Computed values

When NaCrV2O7 (#5) is calculated with HSE, the calculated minimum direct band gap is 3.52 eV. When CsInNpF6 (P312) is calculated with HSE, the calculated minimum direct band gap is 3.85 eV.